formula  system  theory  remark  result
bare TiN(100)  reaction [C6H6N]* + Ru(chd)(CO)3 → [C6H6N]Ru(chd)(CO)2* + CO (Ru(chd)(CO)3 = tricarbonyl(1,3-cyclohexadiene)ruthenium) at a full inhibitor layer of aniline (bound by aniline → C6H6N* + ½ H2; 4.5 per nm²), less one molecule per cell,, 1.78 nm² cell  r2SCAN+rVV10  a spectator ligand has slipped on or left its metal; an unconfirmed saddle  Bader charge of the reacting N atom at the transition state -1.25 e; Bader charge of the reacting Ru atom at the transition state 0.86 e; Bader charge of the reacting C atom at the transition state 1.15 e
amorphous Si3N4 with 4.3 NH2 and 4.3 NH per nm²  reaction N-H* + Mn(EtCp)2 → N-Mn(EtCp)* + EtCpH (Mn(EtCp)2 = bis(ethylcyclopentadienyl)manganese), 1.16 nm² cell  r2SCAN+rVV10  one patch of a glass that a learned potential made; the slab has a lower form  Bader charge of the reacting N atom at the transition state -1.70 e; Bader charge of the reacting H atom at the transition state 0.37 e; Bader charge of the reacting Mn atom at the transition state 1.35 e
amorphous HfO2 with 6.7 OH per nm²  reaction [C6H6N]* + HfCp(OMe)3 → OMe* + [C6H6N]Hf(C5H5)(OMe)2 (HfCp(OMe)3 = (cyclopentadienyl)trimethoxohafnium) at a full inhibitor layer of aniline (bound by aniline + OH* → C6H6N* + H2O; 4.2 per nm²), 1.19 nm² cell  r2SCAN+rVV10  one patch of a glass that a learned potential made  Bader charge of the reacting N atom at the transition state -1.31 e; Bader charge of the reacting O atom at the transition state -1.23 e
clean (0001) surface of ruthenium  reaction [C3H3N2]* + Ru(tmm)(CO)3 → [C3H3N2]Ru(tmm)(CO)2* + CO (Ru(tmm)(CO)3 = tricarbonyl(trimethylenemethane)ruthenium) at a full inhibitor layer of imidazole (bound by imidazole → C3H3N2* + ½ H2; 4.4 per nm²), supercell area of 1.57 nm²  r2SCAN+rVV10  a spectator ligand has slipped on or left its metal; an unconfirmed saddle  Bader charge of the reacting N atom at the transition state -1.27 e; Bader charge of the reacting Ru atom at the transition state 0.98 e; Bader charge of the reacting C atom at the transition state 1.13 e